Calculated properties

## OsGe in P213
TPSS results
ΔH_f: 0.05 eV/atom

## In2Au3PdCa2 in P3m1, trigonal, neutral Au vacancy defect (VAu) (next to 1 Au, 4 Ca, 3 In and 3 Pd), simulation box of 32 atoms
r2SCAN results
average outward breathing displacement of the defect's nearest neighbours: -0.017 Å
largest host-atom relaxation distance: 0.188 Å

## CrNbN in P4/nmm, tetragonal, Sb substitutional on Nb (SbNb), 1-in-8 replacement
PET-OMat-S (machine-learned potential) results
substitution energy E_sub: 4.98 eV

## In2Au in Fm-3m, cubic, Mo substitutional on Au (MoAu), 1-in-8 replacement
HSEsol results
density of states within about 0.4 eV of the Fermi energy: 0.317 states/eV per atom

## Zn3WZr4(110) in P4/mmm, tetragonal, 7.1 Å thick
HSEsol results
calculated electronic band gap: 0.00 eV

## TaS2H in R3m, rhombohedral, Se substitutional on S (SeS) (site 1 of 2), 1-in-14 replacement
r²SCAN+D3(BJ) results
a-axis length: 3.330 Å
length of lattice vector c: 18.95 Å
mean dopant–neighbour distance over the 6 closest atoms: 2.614 Å
change in average atomic volume: 0.991 %

## Sc2C in P-3m1, Mg substituting for Sc, 1 in 18
MS1 results
remark: doubtful: it includes the strain energy of another functional's geometry
substitution energy E_sub: 0.91 eV

## LuPtAl in Pnma, Zr substituting for Lu, 1 in 8
vdW-DF results
density of states within about 0.4 eV of the Fermi energy: 0.512 states/eV per atom

## α-Pt2Si
PBEsol results
a-axis length: 3.930 Å
length of lattice vector c: 5.940 Å
lab value: a = 3.93, c = 5.92 Å (ZrH2 type)

## Ba3SnN in Pm-3m
HSE06 results
density of states within about 0.4 eV of the Fermi energy: 1.059 states/eV per atom

## AlPt2Mg(100) in I4/mmm, tetragonal, 6.1 Å thick
r²SCAN+rVV10 results
remark: doubtful: it includes the strain energy of another functional's geometry
γ_surf: 1.83 J/m^2

## A15 AlMo3 in Pm-3n, cubic
vdW-DF3-opt1 results
density of states within about 0.4 eV of the Fermi energy: 0.442 states/eV per atom

## ordered Sr0.25Ca0.75Zn2 in P3m1, trigonal, neutral Sr antisite on the Ca site (SrCa) (next to 3 Ca, 1 Sr and 12 Zn), relative to the pure elements, supercell of 36 atoms
PET-OMAD-S (machine-learned potential) results
defect formation energy: 0.35 eV

## ZrYGe in I4/mmm, tetragonal
PBEsol results
bulk elastic modulus: 92 GPa

## SnVO4(110) in I4_1md, tetragonal, 4.6 Å thick
PBEsol results
magnetic moment per atom: 0.00 μ_B/atom

## Pb8ScZr7 in Cm, monoclinic
r2SCAN results
mean Sc–neighbor distance (5 nearest neighbors): 2.970 Å
mean Zr–neighbor distance (5 nearest neighbors): 2.991 Å

## Zr3Ir2RhIn3 in P-62m
rMS-RPBEl results
remark: doubtful: it includes the strain energy of another functional's geometry
ΔH_f: -0.69 eV/atom

## Fe3Ge2 in R-3m, rhombohedral
r2SCAN results
remark: doubtful; without LO-TO splitting
highest Γ-point phonon frequency: 315 cm⁻¹

## Pt3Al in Pm-3m
EAM (force field) results
shear modulus (VRH average): 60.84 GPa
modulus of elasticity (Hill average): 168.6 GPa
elastic modulus C11: 304.4 GPa
elastic modulus C12: 215.6 GPa
elastic modulus C44: 75.15 GPa
Voigt-Reuss-Hill Poisson ratio ν_VRH: 0.385

## Al2SiSe in I-42d, tetragonal
r2SCAN results
CBM effective mass: 0.36 mₑ

## InZn2Mg5 in Fmmm, orthorhombic
r2SCAN results
remark: doubtful: the k-mesh, or the interpolation on it, may be too coarse
a-axis length: 9.908 Å
b-axis length: 10.23 Å

## InTi3O in Cmcm, orthorhombic, neutral Ti vacancy defect (VTi) (14-fold site), simulation box of 30 atoms
HSEsol results
density of states within about 0.4 eV of the Fermi energy: 0.481 states/eV per atom

## Hg4Cd3Te7 in Cm, monoclinic, Ga substitutional on Hg (GaHg) (site 1 of 4), 1-in-8 replacement
r2SCAN results
a-axis length: 33.07 Å
b-axis length: 4.670 Å
length of lattice vector c: 6.534 Å
mean dopant–neighbour distance over the 4 closest atoms: 2.713 Å
change in average atomic volume: -0.193 %

## AlCuPtMn(110) in F-43m, cubic, 10.6 Å thick
LDA results
work function: 4.89 eV

## PbThRb2S4 in P2/m, monoclinic, neutral S vacancy defect (VS) (next to 2 Pb, 3 Rb and 1 Th), relative to the pure elements, supercell of 32 atoms
GAM results
remark: doubtful: it includes the strain energy of another functional's geometry
defect formation energy: 3.28 eV

## Pd5V2(001) in C2/c, monoclinic, 7.0 Å thick
PBEsol results
calculated electronic band gap: 0.00 eV

## RhSbO4(010) in P2_1/c, monoclinic, 4.6 Å thick
BLYP results
valence band maximum below the vacuum level: 6.82 eV

## CdAs2 in I4_122, tetragonal
r2SCAN results
a-axis length: 8.052 Å
length of lattice vector c: 4.711 Å
lab value: a = 7.95, c = 4.68 Å (tetragonal)

## Al6N5P in P31m, trigonal, C substitutional on P (CP), 1-in-6 replacement
GAM results
remark: doubtful: it includes the strain energy of another functional's geometry
substitution energy E_sub: 2.33 eV

## In4NP3 in Pmm2, orthorhombic, O substitutional on N (ON), 1-in-4 replacement
MACE-MPA-0 (machine-learned potential) results
substitution energy E_sub: -2.62 eV

## Ir4Sb4TeS3 in R3
PBEsol results
ΔH_f: -0.47 eV/atom

## AuNb2 in Fmmm, orthorhombic
HSE06 results
density of states within about 0.4 eV of the Fermi energy: 0.491 states/eV per atom
shear modulus (VRH average): 43.63 GPa
modulus of elasticity (Hill average): 121.3 GPa
Voigt-Reuss-Hill Poisson ratio ν_VRH: 0.391
longitudinal sound speed in the polycrystalline material: 4.476 km/s
polycrystalline transverse sound velocity: 1.895 km/s